Simulation summary

With MACE-MPA-0 (machine-learned potential), we obtain for BiAgSrBa (F4̄3m) a mean atomic volume of 36.1 Å^3/atom.

With optB86b-vdW, we obtain for Sc₂MgC (R3̄m) (in the unit cell of MgSc₂O) a density of states within about 0.2 eV of the Fermi energy of 0.793 states/eV per atom and an average electron speed at the Fermi level of 2.442 10⁵ m/s.